alpha-Al2O3 (space group R-3c, #167), In_Al, charge 0, atom: O with 3 Al at 1.82 to 1.97 Å and 1 In at 2.02 Å, 2.0 Å from the defect | r2SCAN ΔSCF (remark: such values missed their lab check) | core-level O 1s binding-energy shift (relative to the perfect crystal) -0.02 eV | initial-state part of the O 1s shift (relative to the perfect crystal) 0.15 eV | final-state (screening) part of the O 1s shift (relative to the perfect crystal) -0.17 eV
Si-face 4H-SiC(0001) with 1 ML of H in on-top sites, Hf atom (in Cl3Hf; bonded to 3 Cl, and to Si of the surface) of the adsorbed product of the step Si-H* + HfCl4 → Si-HfCl3* + HCl, coverage 1.02 per nm² | r2SCAN ΔSCF on r2SCAN+rVV10 geometries (remark: not checked against measurements; the product may have lower forms; less sure for a transition metal in a compound) | core-level Hf 4f7/2 binding-energy shift (relative to Hf bonded to 4 Cl in gaseous HfCl4) -1.99 eV | initial-state part of the Hf 4f7/2 shift (relative to Hf bonded to 4 Cl in gaseous HfCl4) -0.24 eV | final-state (screening) part of the Hf 4f7/2 shift (relative to Hf bonded to 4 Cl in gaseous HfCl4) -1.75 eV
interstitial-type F defect in an electrode/dielectric/electrode stack of Ru(0001) and amorphous HfO2, 2.1 Å from the electrode's outer plane at interface 1, 10.5×10¹³ per cm² | DFT-r2SCAN (remark: one site in one model) | number of Bader electrons that the electrode gains from the defect -0.58 | length of the F atom's shortest bond, to Hf 2.12 Å | Bader charge of the F atom -0.78 e
clean ruthenium (0001) surface, reaction [C4H9S]* + HfCl4 → Cl* + [C4H9S]HfCl3 at a full inhibitor layer of butanethiol (bound by BuSH → C4H9S* + ½ H2; 5.7 per nm²), less one molecule per cell,, 1.57 nm² cell, gas at 10 Pa | transition-state theory on optB88-vdW//r2SCAN+rVV10 (remark: not checked against measurements; from a constrained structure, not a true saddle; the top may be a constrained point on the way into the layer; with estimated vibrations) | log10 of the rate constant of the reaction from the adsorbed state in s⁻¹ (250 °C) 0.7